First-principles data

## Ag3O in P-31m
r²SCAN with spin-orbit coupling results
inversion energy by r2SCAN (negative if inverted): 0.14 eV

## ThGeTe in I4/mmm, tetragonal
r²SCAN with spin-orbit coupling results
inversion energy by r2SCAN (negative if inverted): -0.23 eV

## α-PbMgNa$_{2}$
r²SCAN with spin-orbit coupling results
inversion energy by r2SCAN (negative if inverted): -0.69 eV

## SnBi$_{2}$Te$_{4}$ in R$\bar{3}$m, rhombohedral
r²SCAN with spin-orbit coupling results
inversion energy by r2SCAN (negative if inverted): -0.46 eV